According to rev-vdW-DF2 on r²SCAN+rVV10 geometries, one Ni adatom on freestanding monolayer h-BN with a single V_B, in-plane lattice expanded by 6% biaxially (remark: not checked against measurements; the top is a crossing of two electronic states; leaving the opening costs more) has an Eb for penetration through the sheet, from the landing site of 0.09 eV.

At the rev-vdW-DF2 level, an ordered monolayer of the carboxylic acid C3H6O2 (R-COOH → RCOO* + ½ H2, R = ethyl) on pristine (100) facet of Cu (5.26 molecules per nm², 2 per cell) (remark: not checked against measurements) shows a grafting energy per molecule from the vapour onto the ungrafted surface (favourable when negative) of -1.06 eV, a monolayer formation energy per unit area from the uncoated surface and the gas (negative if favourable) of -5.6 eV/nm² and a substrate work function before coating of 4.81 eV.

At the rev-vdW-DF2//r²SCAN+rVV10 level, the reaction Si-H* + MoO2Cl2 → Si-MoO2Cl* + HCl (ligand exchange on a hydrogen-ended surface) on H-passivated Si(100)-(2×1), each dimer atom bonded to one H (1.18 nm² cell) (remark: not checked against measurements) shows an energy of adsorption before reaction, with negative values for bound states of -0.38 eV, an energy of the separated products relative to the separated reactants of 0.63 eV, an E(adsorbed products) − E(separated reactants), before desorption of 0.44 eV and a ΔE_des of the gaseous product of 0.19 eV.

At the r²SCAN+rVV10//rev-vdW-DF2 level, BF3* → BF2* + F* on Ru(0001) (remark: the same calculation in rev-vdW-DF2 missed its lab check) shows an ETS − EIS, with the adsorbed reactant as initial state of 0.57 eV and a TS energy vs. gas-phase reactant of 0.25 eV.

At the ωB97X-D3(BJ) level, gaseous Co(SiCl3)⁺ (quartet, rearranged, cation of: (trichlorosilyl)cobalt) (remark: a ground state's spin is unsure) shows an interatomic distance d(Co-Si) of 2.296 angstrom.

At the r²SCAN+rVV10 on rescaled rev-vdW-DF2 geometries level, Pt in place of one Mo atom 0.7 Å below the Mo(111) surface (remark: the same calculation in rev-vdW-DF2 missed its lab check on pure metals) shows a formation energy of substitutional Pt on the Mo site (referenced to the elemental solids) of -0.62 eV and a segregation energy relative to the equivalent site 5.2 Å below the surface (negative if this site is favored) of -1.17 eV.

At the r²SCAN ΔSCF level, a Zn atom (neighbours O at 1.89, 1.93, 1.95 and 2.24 Å; nearest metal In at 2.99 Å) in amorphous indium gallium zinc oxide with an atomic ratio of In:Ga:Zn = 10:1:1 (defect-free, quenched sample 2) (remark: not checked against measurements; a learned potential made the glass) shows a Zn 2p core-level shift (CLS) from the mean Zn binding energy in the pristine film of 0.09 eV.

According to LAK on r²SCAN geometries, a Ga atom (neighbours O at 1.85, 1.86, 1.93, 2.01 and 2.18 Å; nearest metal Zn at 2.77 Å; 3.26 Å from the defect) at interstitial H (charge 0; as H on metal; nearest metals Zn at 1.8 Å, Zn at 1.8 Å, Zn at 2.8 Å, Ga at 3.1 Å and Ga at 3.1 Å) in underdense amorphous InGaZnO4 of density 5.53 g/cm³ (remark: a learned potential made the glass; the structure isn't a minimum in HSE06; this form is never the stable one in HSE06) has a s-like net spin within the atom's PAW radius of -0.003 electrons, a p spin population ρp inside the atom's PAW sphere of -0.003 electrons and an on-site d spin population (PAW sphere) of 0.002 electrons.

According to rev-vdW-DF2, interstitial O at the coincidence interface of NiAl(110) with two sheets of graphene (one solute atom per 1.04 nm², matched at 9:20 surface cells, rotated by 30°, graphene strained by 0.8% and -1.2%) (remark: not checked against measurements; an idealized interface, with no sites tried inside the graphene) has a minimum segregation energy over all sites, referenced to an interstitial site in bulk NiAl (negative = attractive) of -2.29 eV.

At the LDA level, wurtzite GaN with B on 8.33% of the cation sites ((0001) film at +3% biaxial strain, one quasi-random Ga44B4N48 cell, single domain) (remark: the same calculation in r2SCAN+rVV10 missed its lab check) shows an effective piezoelectric coefficient d33,f of a clamped film along the film normal of 3.06 pm/V.

At the detailed balance with unit sticking on r²SCAN+rVV10//rev-vdW-DF2 level, cyclo-[C(CH2CH3)CH2CH2CH2CH] on Si-terminated CoSi2(111) (remark: the same calculation in rev-vdW-DF2 missed its lab check on binding energies) shows a desorption rate constant at 200 °C, log10(k/s⁻¹) of 9.4, a desorption rate constant at 300 °C, log10(k/s⁻¹) of 10.6 and a desorption rate constant at 400 °C, log10(k/s⁻¹) of 11.4.

At the a mean-field microkinetic model on rev-vdW-DF2 (worse than guessing on published processes) level, the Ni(CH2CHCH2)2/SiHCl3/H2 thermal ALD process for Ni2Si on Ni-terminated δ-Ni2Si(100) (indexed with b < a < c) (doses: 10 Pa for 2 s then 100 Pa for 10 s then 100 Pa for 10 s, with 5 s purges) (remark: this model missed its lab check; growth from the precursor alone may be false; the precursor already loosens a ligand as it lands; the model has no sink for the precursor's carbon, so any that stays limits growth; self-limited growth) shows a net Ni growth per cycle at 100 °C of 3.9 atoms/nm² and a net Si growth per cycle at 100 °C of 2.0 atoms/nm².

At the RPBE//rev-vdW-DF2 level, the reaction Rh(EtCp)(chd)(g) + 39/2 O3(g) → Rh(s) + C6H6(g) + 7 CO2(g) + 39/2 O2(g) + 11/2 H2O(g) (chd: 1,3-cyclohexadiene) (remark: this method missed its lab check, putting depositions too far uphill) shows an electronic energy change of the reaction, ΔE of -69.22 eV, a reaction free energy at 200 °C with each gas at 1 bar of -77.63 eV, a reaction free energy at 300 °C with each gas at 1 bar of -79.45 eV and a reaction free energy at 400 °C with each gas at 1 bar of -81.22 eV.

According to a collision-limit estimate on r²SCAN-D4//PBE0-D3(BJ), the gas-phase reaction BiH2(hmds) → BiH2 + hmds (hmds: bis(trimethylsilyl)amido) (remark: not checked against measurements) has an upper-bound log10 k(p→∞) at 200 °C, with k in s⁻¹ of -4.1, an upper-bound log10 k(p→∞) at 300 °C, with k in s⁻¹ of 0.0 and an upper-bound log10 k(p→∞) at 400 °C, with k in s⁻¹ of 2.8.

According to PBEsol (partly with r²SCAN force constants) + T-matrix and Boltzmann transport, an oxygen-for-nitrogen substitution in indium mononitride (InN) (charge +1, no free-carrier scattering, averaged over directions) (remark: the same calculation in r2SCAN missed its lab check on dopants that give free carriers; the defect's scattering is probably a little low; the host's gap nearly or wholly closes in this functional) has a lattice contribution to the thermal conductivity at 300 K with 1 × 10¹⁷ defects per cm³ of 112 W/(m·K), a κL at 300 K with 1 × 10¹⁸ defects/cm³ of 112 W/(m·K), a κL at 300 K with 1 × 10¹⁹ defects/cm³ of 110 W/(m·K), a lattice thermal conductivity at 300 K for a defect concentration of 1 × 10²⁰ cm⁻³ of 93.4 W/(m·K) and a phononic thermal conductivity at 300 K with 1 × 10²¹ defects per cubic centimetre of 51.3 W/(m·K).

According to transition-state theory on HSE06-D3(BJ)//r²SCAN+rVV10, the reaction [C4H10O3P]* + Ru(tmm)(CO)3 → [C4H10O3P]Ru(tmm)(CO)2* + CO (Ru(tmm)(CO)3 = tricarbonyl(trimethylenemethane)ruthenium) at a full inhibitor layer of butylphosphonic acid (bound by BuPO3H2 + OH* → PC4H10O3* + H2O; 5.4 per nm²), less one molecule per cell, on amorphous Al2O3 with 7.2 OH per nm² (1.11 nm² cell, gas at 10 Pa) (remark: not checked against measurements; one patch of a glass that a learned potential made; the reference layer relaxed to a lower form; the slab has a lower form; with estimated vibrations) has a base-10 logarithm of the per-site net rate in s⁻¹ at 150 °C, assuming no competing reactions of -16.0, a base-10 logarithm of the per-site net rate in s⁻¹ at 250 °C, assuming no competing reactions of -13.2 and a base-10 logarithm of the per-site net rate in s⁻¹ at 350 °C, assuming no competing reactions of -11.4.